Simulation summary

At the DFT-r2SCAN level, trigonal SrGeTeO6 in P312, No. 149 (calculated at 600 K) shows a median free path (heat carriers) of 15 nm, a median speed (heat carriers) of 3.1 km/s and a median lifetime (heat carriers) of 5.4 ps.

According to r²SCAN+rVV10, monoclinic Ti2TeSe6 in C2/m, No. 12 (calculated at 300 K) has a median free path (heat carriers) of 64 nm, a median speed (heat carriers) of 2.5 km/s and a median lifetime (heat carriers) of 26 ps.

According to DFT-r2SCAN, trigonal TiYSbO6 in P-31c, No. 163 (calculated at 300 K) has a median free path (heat carriers) of 39 nm, a median speed (heat carriers) of 3.2 km/s and a median lifetime (heat carriers) of 11 ps.

According to DFT-r2SCAN, trigonal BaPtAs2O8 in P-3, No. 147 (calculated at 300 K) has a median free path (heat carriers) of 15 nm, a median speed (heat carriers) of 2.3 km/s and a median lifetime (heat carriers) of 6.2 ps.

According to DFT-r2SCAN, BaCaMg2Ge2 in P-3m1 (at 300 K) has a median free path (heat carriers) of 11 nm, a median speed (heat carriers) of 2.4 km/s and a median lifetime (heat carriers) of 4.6 ps.

According to DFT-r2SCAN, 27R-SiC in R3m, No. 160 (calculated at 300 K) has a median free path (heat carriers) of 660 nm, a median speed (heat carriers) of 7.0 km/s and a median lifetime (heat carriers) of 94 ps.

According to r²SCAN+rVV10, cubic Al4Sb3As in P-43m, No. 215 (calculated at 300 K) has a median free path (heat carriers) of 410 nm, a median speed (heat carriers) of 2.3 km/s and a median lifetime (heat carriers) of 140 ps.

At the r²SCAN+U level, monoclinic silver nickel fluoride AgNiF6 in P21/c, No. 14 (calculated at 300 K) shows a median free path (heat carriers) of 24 nm, a median speed (heat carriers) of 3.1 km/s and a median lifetime (heat carriers) of 7.8 ps.

At the r²SCAN+rVV10 level, orthorhombic Sr5As2OSe in Cmc21, No. 36 (calculated at 600 K) shows a median free path (heat carriers) of 5.4 nm, a median speed (heat carriers) of 1.8 km/s and a median lifetime (heat carriers) of 2.7 ps.

At the DFT-r2SCAN level, triclinic RuP3O9 in P-1, No. 2 (calculated at 600 K) shows a median free path (heat carriers) of 13 nm, a median speed (heat carriers) of 3.0 km/s and a median lifetime (heat carriers) of 4.6 ps.

At the DFT-r2SCAN level, ilmenite NaSbO3 (calculated at 300 K) shows a median free path (heat carriers) of 40 nm, a median speed (heat carriers) of 3.3 km/s and a median lifetime (heat carriers) of 12 ps.

According to r²SCAN+U+rVV10, O1-NiO2 in P-3m1, No. 164 (calculated at 300 K) has a median free path (heat carriers) of 200 nm, a median speed (heat carriers) of 5.4 km/s and a median lifetime (heat carriers) of 27 ps.

At the DFT-r2SCAN level, GdNiSb in F-43m (at 300 K) shows a median free path (heat carriers) of 24 nm, a median speed (heat carriers) of 2.4 km/s and a median lifetime (heat carriers) of 10 ps.

At the DFT-r2SCAN level, tetragonal MgAg2SiS4 in I-4, No. 82 (calculated at 300 K) shows a median free path (heat carriers) of 4.3 nm, a median speed (heat carriers) of 1.5 km/s and a median lifetime (heat carriers) of 3.9 ps.

At the r²SCAN+rVV10 level, rhombohedral yttrium bismuth sulfide Y3BiS6 in R-3, No. 148 (calculated at 300 K) shows a median free path (heat carriers) of 95 nm, a median speed (heat carriers) of 2.1 km/s and a median lifetime (heat carriers) of 32 ps.

At the r²SCAN+rVV10 level, monoclinic Rb3BS3 in P21/c, No. 14 (calculated at 300 K) shows a median free path (heat carriers) of 9.9 nm, a median speed (heat carriers) of 1.6 km/s and a median lifetime (heat carriers) of 5.2 ps.